Computed values

Within LDA, YScGaN3 (space group Imm2) (at 10 GPa) is found to have an electron effective mass of 0.32 m0. Within PBE, monoclinic HfZrS4 (space group P2/m) ((100)-plane biaxial strain: +2%) (remark: doubtful) is found to have an electron effective mass of 0.66 m0. Within PBEsol, a two-dimensional crystal of ZrSn3S8 (biaxial strain ε_∥ = -2.4%) is found to have an electron effective mass of 0.32 m0. Within PBEsol, perovskite gadolinium scandate is found to have an electron effective mass of 3.46 m0. monoclinic InAl3O6 (space group Cm) was studied in BLYP, where its electron effective mass equals 0.34 m0. Within mBJ, Li2SnO2 (space group P-3m1) is found to have an electron effective mass of 0.60 m0. orthorhombic InGaAl4P6 (space group C222) (-1.5% [010] uniaxial strain) was studied in PBEsol, where its electron effective mass equals 0.35 m0. Within LDA, beta-silicon nitride (space group P63/m) (-1.5% [0001] uniaxial strain) (remark: doubtful) is found to have an electron effective mass of 0.69 m0. In the lab, Si3N4 (amorphous) shows an electron mass of 0.5 m_e (film, approximate value). Within PBE, ilmenite-type magnesium titanate (remark: doubtful) is found to have an electron effective mass of 3.60 m0. Within PBE, rhombohedral Li2GeTeO6 (space group R3) ((0001)-plane biaxial strain: +1%) is found to have an electron effective mass of 0.56 m0. Within PBE, cubic KI (potassium iodide) (space group Pm-3m) is found to have an electron effective mass of 0.30 m0. As measured, KI (Fm-3m) has an electron mass of 0.4 m_e (band mass, cyclotron resonance). Within r²SCAN, orthorhombic silver sulfate (space group Fddd) ((100)-plane biaxial strain: -1%) is found to have an electron effective mass of 0.47 m0.